Simulation summary

Compound & Space group & Functional & Remark & Formation energy [eV atom⁻¹] \\
\hline
cubic Pb$_{5}$Sn$_{3}$Ir$_{4}$ & No. 215 & PBEsol & - & 0.01 \\
trigonal VSnHf$_{2}$Se$_{8}$ & No. 156 & r2SCAN & doubtful: it includes the strain energy of another functional's geometry & -1.06 \\
tetragonal VTiTa$_{2}$N$_{4}$ & No. 99 & r2SCAN+rVV10 & - & -1.36 \\
monoclinic In$_{3}$Sc$_{2}$YS$_{6}$ & No. 12 & r2SCAN & - & -1.56 \\
tetragonal W$_{5}$GeSi$_{4}$ & No. 123 & LDA & doubtful: it includes the strain energy of another functional's geometry & 0.11 \\
tetragonal Ca$_{4}$GeAs & No. 123 & r2SCAN+D3(BJ) & - & -0.95 \\
monoclinic Cu$_{2}$RbCs$_{3}$P$_{2}$ & No. 6 & LDA & - & -0.35 \\
orthorhombic PdCoB$_{2}$ & No. 38 & RPA@PBEsol & doubtful: it includes the strain energy of another functional's geometry & -0.05 \\
Na3Ba2CaP2Sb & Amm2 & AM05 & - & -0.75 \\
PdPtAgIn & I4/mmm & PBEsol & - & -0.30 \\
trigonal CdCaSrI$_{6}$ & No. 149 & r2SCAN+D4 & - & -1.72 \\
orthorhombic Pb$_{2}$CuP$_{3}$ & No. 44 & LDA & doubtful: it includes the strain energy of another functional's geometry & 0.18 \\
rhombohedral CdNi$_{2}$Ba & No. 166 & r2SCAN & - & -0.03 \\
Ba6CoNi2Ge3 & Cm & r2SCAN & doubtful & -0.35 \\
monoclinic HfTeS$_{4}$ & No. 12 & LDA & - & -0.87 \\
tetragonal PdBi$_{2}$ & - & MACE-MPA-0 (machine-learned potential) & - & -0.23 \\